| Crystal | Space group | System | Theory | Remark | Result |
|---|---|---|---|---|---|
| lautite (CuAsS) | Pnma | Co substituting for Cu, 1 in 8 | PBE | - | density of states within about 0.4 eV of the Fermi level 0.185 states/eV per atom; spin polarisation near the Fermi level -33.90 %; net spin moment of the cell 1.867 μB; largest spin moment on one atom 1.480 μB |
| CMoTi | P3m1 | Tiᵢ[0], 27-atom simulation cell | WC | - | density of states within about 0.4 eV of the Fermi level 0.523 states/eV per atom |
| MgAl2 | Cmcm | Cd substituting for Al (next to 6 Al and 6 Mg), 1 in 24 | PBEsol | - | density of states within about 0.4 eV of the Fermi level 0.410 states/eV per atom |
| N₂SiTi | R3̄m | Mn_Ti, 1 of 7 replaced | optB88-vdW | - | density of states within about 0.4 eV of the Fermi level 0.257 states/eV per atom; spin polarisation near the Fermi level 10.01 %; net spin moment of the cell 3.159 μB; largest spin moment on one atom 3.305 μB |
| Pt₂Y | Fd3̄m | - | r2SCAN | doubtful | density of states within about 0.4 eV of the Fermi level 0.553 states/eV per atom |
| Ga₃Ti | Pm3̄m | Ga_Ti[0], 32-atom simulation cell | PBEsol | - | density of states within about 0.4 eV of the Fermi level 0.487 states/eV per atom |
| AgCoCu | P3m1 | Mn_Co, x_Mn = 11.1% | r2SCAN | not the ground state | density of states within about 0.4 eV of the Fermi level 0.495 states/eV per atom; spin polarisation near the Fermi level -54.49 %; net spin moment of the cell 18.39 μB; largest spin moment on one atom 3.800 μB |
| LiSnSr | P6₃/mmc | In_Sn, x_In = 25% | PBEsol | - | density of states within about 0.4 eV of the Fermi level 0.297 states/eV per atom |
| Sn3SiGe3C | P3m1 | - | PBEsol | - | density of states within about 0.4 eV of the Fermi level 0.277 states/eV per atom |
| BaCaGa₄P₄ | P3̄m1 | Caᵢ[0], 30-atom simulation cell | PBE | - | density of states within about 0.4 eV of the Fermi level 0.196 states/eV per atom |
| Hg-1223 (Ba₂Ca₂Cu₃HgO₈) | - | Vac_Cu[0] (site 2 of 2), 32-atom simulation cell | PBE | doubtful | density of states within about 0.4 eV of the Fermi level 0.266 states/eV per atom |
| TaSiC2 | P3m1 | N substituting for C (site 1 of 6), 1 in 24 | PBE | - | density of states within about 0.4 eV of the Fermi level 0.177 states/eV per atom |
| β-brass (CuZn) | Pm-3m | - | MS2 | doubtful | density of states within about 0.4 eV of the Fermi level 0.241 states/eV per atom |
| C₄Si₃Ta | P3m1 | - | PBE | - | density of states within about 0.4 eV of the Fermi level 0.278 states/eV per atom |
| HfSe₃TeZr | P3m1 | S_Te, 1 of 4 replaced | r2SCAN | - | density of states within about 0.4 eV of the Fermi level 0.116 states/eV per atom |
| δ-NTi | - | Oᵢ[0], 32-atom simulation cell | r2SCAN | - | density of states within about 0.4 eV of the Fermi level 0.416 states/eV per atom |
| Heusler VMn2Al | Fm-3m | Ga substituting for Al, 25% Ga | PW91 | doubtful | density of states within about 0.4 eV of the Fermi level 0.720 states/eV per atom; net spin moment of the cell 7.796 μB; largest spin moment on one atom 1.276 μB |
| Ta3Al5 | Pmmm | Zr substituting for Ta (next to 10 Al and 2 Ta), under +1.2% of biaxial strain in the (010) plane, 16.7% Zr | LDA | - | density of states within about 0.4 eV of the Fermi level 0.480 states/eV per atom |
| WSiC2 | P3m1 | Sb substituting for W (site 1 of 2), 1 in 8 | PBE | - | density of states within about 0.4 eV of the Fermi level 0.296 states/eV per atom |
| CN₂Nb₂Ti | I4mm | O_N (next to 5 Nb and 1 Ti), x_O = 25% | r2SCAN | - | density of states within about 0.4 eV of the Fermi level 0.388 states/eV per atom |
| Co₃NiSi₈ | Cmmm | Vac_Si[0] (next to 3 Co and 1 Ni), 24-atom simulation cell | PBE | - | density of states within about 0.4 eV of the Fermi level 0.369 states/eV per atom |
| CsCl-type AlRu | - | vanadium dopant on an aluminum site, 1 of 16 replaced | r2SCAN+rVV10 | - | density of states within about 0.4 eV of the Fermi level 0.657 states/eV per atom |
| W | Im3̄m | Hᵢ[0], 32-atom simulation cell | PBEsol | - | density of states within about 0.4 eV of the Fermi level 0.476 states/eV per atom |
| W2Ni3Si | P63/mmc | neutral Ni vacancy, 36-atom cell | PBE | - | density of states within about 0.4 eV of the Fermi level 0.959 states/eV per atom; spin polarisation near the Fermi level -1.82 %; largest spin moment on one atom 0.143 μB |
| Pt₃SSe₄Te | Cm | S_Se[0] (site 4 of 4), 27-atom simulation cell | SCAN | doubtful | density of states within about 0.4 eV of the Fermi level 0.197 states/eV per atom |
| Hf₂Pd | I4/mmm | - | PW91 | - | density of states within about 0.4 eV of the Fermi level 0.677 states/eV per atom |
| GdS | Fm-3m | neutral S vacancy, 32-atom cell | PBEsol | not the ground state | density of states within about 0.4 eV of the Fermi level 0.971 states/eV per atom; spin polarisation near the Fermi level -58.46 %; largest spin moment on one atom 6.798 μB |
| GeSiSn | P3m1 | Vac_Si[0] (next to 3 Ge and 1 Sn), 24-atom simulation cell | PBEsol | - | density of states within about 0.4 eV of the Fermi level 0.232 states/eV per atom |
| TiMoN2 | P-3m1 | neutral B interstitial, 36-atom cell | r2SCAN | - | density of states within about 0.4 eV of the Fermi level 0.304 states/eV per atom |
| Ru₂Si₂Y | I4/mmm | - | r2SCAN | - | density of states within about 0.4 eV of the Fermi level 0.461 states/eV per atom |
| CNVW | R3m | - | LDA | - | density of states within about 0.4 eV of the Fermi level 0.500 states/eV per atom |
| TiTaCo8Cu2 | R3m | Au substituting for Co (site 4 of 4), 4.17% Au | r2SCAN | doubtful | density of states within about 0.4 eV of the Fermi level 0.865 states/eV per atom; spin polarisation near the Fermi level -49.46 %; net spin moment of the cell 30.69 μB; largest spin moment on one atom 1.753 μB |